Computed values

| crystal | symmetry | case | theory | remark | result | lab value |
|---|---|---|---|---|---|---|
| TiMo3Te8 | Pm | - | r2SCAN+rVV10 | - | mean density of states in a window of roughly ±0.4 eV centred on E_F 0.401 states/eV per atom | - |
| hexagonal ordered Sn0.25Ge0.75 | No. 186 | point defect V(Ge)[0] (next to 3 Ge and 1 Sn), 32-atom supercell | PBEsol+D3(BJ) | - | mean density of states in a window of roughly ±0.4 eV centred on E_F 0.228 states/eV per atom | - |
| trigonal AlIn2As2Sb | No. 156 | - | DFT (PBEsol) | doubtful | elastic stiffness coefficient c44 22.49 GPa; Voigt-Reuss-Hill Poisson ratio ν_VRH 0.320; empirical-model Hv 3.312 GPa; isotropic aggregate V_P 4.013 km/s; shear sound speed (polycrystalline) 2.063 km/s; elastic Debye temperature θ_D 225.6 K | - |
| triclinic ordered Sn0.375Si0.625 | No. 1 | point defect Si(Sn)[0] (next to 1 Si and 3 Sn), Si-rich limit, 32-atom supercell | DFT (r2SCAN) | doubtful: it includes the strain energy of another functional's geometry | E_f 0.06 eV | - |
| tetragonal InKTe2 | No. 140 | - | DFT (PBEsol) | - | formation enthalpy -0.67 eV per atom | - |
| orthorhombic AlSc4Y2N7 | No. 44 | - | revPBE | doubtful: it includes the strain energy of another functional's geometry | formation enthalpy -1.73 eV per atom | - |
| trigonal Sc2YF9 | No. 164 | - | DFT (PBE) | - | polycrystalline shear modulus in the Voigt-Reuss-Hill approximation 35.83 GPa; E_VRH 93.92 GPa; highest zone-center phonon frequency of the computed cell 607.9 cm⁻¹; mixing energy relative to ScF3 and YF3 in the Pm-3m structure 0.031 meV atom⁻¹; Voigt-Reuss-Hill Poisson ratio ν_VRH 0.311; isotropic aggregate V_P 6.985 km/s | - |
| InGaAlN3 | P21 | (001) surface, 9.8 Å film | DFT (LDA) | - | electron affinity 4.66 eV | - |
| aluminium antimonide (AlSb) | - | 2D slab | WC | - | mean density of states in a window of roughly ±0.4 eV centred on E_F 0.508 states/eV per atom | - |
| orthorhombic Si6C5Ge | No. 25 | point defect Ga(Si) (site 2 of 4), 16.7% Ga doping | DFT (r2SCAN) | - | mean density of states in a window of roughly ±0.4 eV centred on E_F 0.201 states/eV per atom | - |
| (010) monoclinic Al6MoTi surface | No. 12 | t_film = 7.6 Å | DFT (PBE) | - | specific surface energy 1.83 J/m^2 | - |
| (11-20) trigonal Al2Mg surface | No. 164 | t_film = 7.4 Å | vdW-DF-C09 | doubtful | mean density of states in a window of roughly ±0.2 eV centred on E_F 0.535 states/eV per atom | - |
| (111) fluorite-type cobalt disilicide surface | - | t_film = 18.6 Å | DFT (PBE) | - | specific surface energy 1.49 J/m^2 | - |
| (001) rock-salt rubidium fluoride surface | No. 225 | t_film = 17.2 Å | DFT (PBE) | - | calculated E_g (direct) 4.870 eV | bulk RbF (rock salt, Fm-3m): band gap = 10.3 eV (mostly low-temperature values) |
| orthorhombic plumbous iodide (PbI2) | No. 64 | 2D slab, 1-layer slab | DFT (LDA) | - | ionization energy 6.57 eV | - |
| (100) orthorhombic magnesium germanium nitride surface | No. 33 | t_film = 11.0 Å | DFT (PBEsol) | - | specific surface energy 1.75 J/m^2 | - |
| ZrTaSnSe2S4 | - | sheet | DFT (LDA) | - | calculated band gap 0.00 eV | - |
| CdHg3Se4 | P-42m | Ga substituting for Hg (site 2 of 2), under -0.5% of biaxial strain in the (001) plane, 1 in 12 | r2SCAN+D3(BJ) | doubtful: it includes the strain energy of another functional's geometry | ΔE_sub -0.57 eV | - |
| trigonal Al2InScN4 | No. 156 | - | DFT (r2SCAN) | - | a-axis lattice constant 3.310 Å; cell parameter along the c axis 10.69 Å | - |
| (101) tetragonal Ni2SrGe2 surface | No. 139 | t_film = 11.5 Å | DFT (r2SCAN) | - | mean density of states in a window of roughly ±0.2 eV centred on E_F 0.623 states/eV per atom | - |
| orthorhombic ordered In0.75Ga0.25Te | No. 63 | - | DFT (r2SCAN) | - | formation enthalpy -0.37 eV per atom | - |
| K2Bi3Pb | R-3m | - | DFT (r2SCAN) | - | volume per atom 36.0 A^3/atom | - |
| monoclinic PtSn2S3Se3 | No. 8 | 2D slab, 1-layer slab | DFT (r2SCAN) | doubtful | ionization energy 5.92 eV | - |
| trigonal SnGeSi | No. 156 | - | DFT (r2SCAN) | - | mean density of states in a window of roughly ±0.4 eV centred on E_F 0.047 states/eV per atom | - |
| orthorhombic SnHfGeSiO8 | No. 47 | - | MACE-MPA-0 (machine-learned potential) | - | volume per atom 10.9 A^3/atom | - |
| gallium monotelluride (GaTe) | - | 2D slab | hybrid DFT (HSE06) | - | electron affinity 3.51 eV | - |
| HfC | - | (001) film, about 9 Å thick | RPBE | - | mean density of states in a window of roughly ±0.2 eV centred on E_F 0.149 states/eV per atom | - |
| (11-20) hexagonal In2CO surface | No. 187 | t_film = 3.9 Å | DFT (PBEsol) | - | specific surface energy 0.78 J/m^2 | - |
| tetragonal strontium pernitride (SrN2) | No. 139 | point defect V(N)[0], 24-atom supercell | DFT (r2SCAN) | - | average outward relaxation of the first-neighbor shell around the defect -0.507 Å; largest displacement of a host atom 0.507 Å | - |
| HfSSe | P3m1 | As substituting for S, 1 in 9 | PBE+D3(BJ) | - | a-axis lattice constant 3.653 Å; cell parameter along the c axis 5.880 Å; mean distance between the dopant and its 3 nearest neighbours 2.653 Å; relative change in mean atomic volume -0.939 % | - |
| cubic Hf4C3N | No. 221 | point defect Se(C), 1-in-12 replacement | DFT (r2SCAN) | - | mean density of states in a window of roughly ±0.4 eV centred on E_F 0.171 states/eV per atom | - |
| cooperite (platinous sulfide) | - | point defect V(Pt)[0], biaxially strained by -0.75% in the (001) plane, supercell of 32 atoms, sulfur-rich | DFT (PBE) | doubtful: it includes the strain energy of another functional's geometry | E_f 0.89 eV | - |